Simulation summary

SiTe in P63mc / vdW-DF / relative energy E_rel (reference: Cmc21 structure): 357.3 meV/atom